- monoclinic hafnium dioxide [P2$_{1}$/c], Ba–H complex (Ba$_\text{Hf}$–H$_\text{i}$), charge -3, on the O site with 3 Hf at 2.04 to 2.14 Å, atom: Hf with 7 O at 1.96 to 2.33 Å and 1 H at 2.03 Å, 2.0 Å from the defect: HSE06 ΔSCF on r2SCAN geometries (remark: such values missed their lab check, which had only other elements; the frozen core may make Hf's shifts 10 to 20% too large) core-level Hf 4f binding-energy shift (relative to the perfect crystal) -1.08 eV
- layer of atomic F on the Si-terminated C49-TiSi2(021) surface, axes a < c < b, 9.8 F atoms/nm²: BEEF-vdW on rescaled rev-vdW-DF2 geometries (remark: the same calculation in rev-vdW-DF2 missed its lab check on pure metals; the real surface would probably be partly covered by its own adatoms) mean adsorption energy per F atom (F taken from gaseous HF minus ½ H2, negative if exothermic) -1.29 eV
- Ru at the Σ7 symmetric tilt GB with (321) boundary plane and [$\bar{1}$11] rotation axis in fcc Cu, substituting for Cu 0.5 Å from the boundary plane, one solute atom per 0.96 nm²: r2SCAN (remark: this method missed its lab check) segregation energy from a substitutional site in bulk Cu (negative if bound) -0.04 eV
- the aqueous cleavage of the Si-H bond of SiH2(NH2)-H (a cluster model of hydrogen-rich nitride or polysilazane) by HF, 3 further explicit waters, etchant at 1 mol/L, associative path: LC-ωPBE-D3(BJ)/SMD//B3LYP-D4 (remark: this method missed its lab check) Gibbs energy of the product complex relative to the separated reactants (25 °C) -121.8 kJ/mol